At the G0W0@r2SCAN (with r2SCAN's spin-orbit coupling added) level, AgZn2InS4 (space group I-42m) shows a calculated min. direct gap (G0W0, incl. SOC) of 2.30 eV and a calculated ΔE$_{g}$ (direct minus fundamental, SOC-corrected G0W0) of 0.00 eV.
At the r²SCAN level, Zr$_{2}$Au$_{3}$Al$_{4}$ (space group Cmce) shows a volume per atom of 17.6 Å³ per atom.
At the r²SCAN level, V$_\text{Cu}$ (q = 0) in Cu$_{4}$CdP$_{10}$ (space group R3m) shows a total magnetic moment change ΔM upon vacancy formation of 0.00 μB.
At the r²SCAN level, LiNbO3-type magnesium metastannate(01-15) (remark: may be polar) shows a specific surface energy of 1.93 J/m^2.
According to r²SCAN, Zr7Ta8ZnC16 (space group P-1) has a crystal density of 10.21 g/cm³, a formation energy with respect to competing phases of 82 meV atom⁻¹, a cohesion energy of 7.83 eV atom⁻¹ and a density of states at the Fermi level of 0.22 per eV per atom.
At the r2SCAN+rVV10 level, Cu$_{2}$HgSnSe$_{3}$S(100) (space group Cm) shows a specific surface energy of 0.52 J/m^2.
At the r²SCAN level, dinickel silicide (space group I4/mmm) shows a bulk modulus B of 186 GPa. Experimentally, Ni2Si (orthorhombic Pbnm, Pnma) has a bulk modulus of 147 GPa (x-ray diffraction).
At the r²SCAN level, Tb2Cu3Ga5 (space group P-4m2) shows a volume per atom of 17.2 Å³ per atom.
At the r²SCAN level, Sm$_{2}$ErGa$_{2}$ (space group P4/mbm) (remark: 4f moments left out) shows a total magnetic moment per atom of 0.00 μB/atom.
At the r²SCAN level, Lu$_{3}$Co$_{11}$B$_{4}$ (space group P6/mmm) shows a crystal density of 9.78 g/cm³, a formation energy with respect to competing phases of 31 meV atom⁻¹, a cohesion energy of 5.30 eV atom⁻¹ and a density of states at the Fermi level of 0.61 per eV per atom.
At the r²SCAN level, V$_\text{Zn}$ (q = 0) in Tb$_{4}$Pt$_{3}$Zn (space group Pmm2) (remark: 4f moments left out) shows a total magnetic moment change ΔM upon vacancy formation of 0.00 μB.
According to HSE, AgCdAlTe$_{3}$ (space group Cm) has a valence band complexity factor N$_{v}$*K* from HSE06 of 1.6, a smallest principal hole effective mass (HSE06) of 0.17 m₀, a maximum effective mass of holes over all directions with the HSE06 hybrid functional of 3.35 m₀, a min[E$_{VB1}$(k) − E$_{VB2}$(k)] for the top two valence bands near the VBM (HSE06) of 0.30 eV, an assured p-type complexity factor at the HSE06 level of 1.6 and an assured DOS mass m$_{d}$* for holes from HSE06 of 0.55 m₀.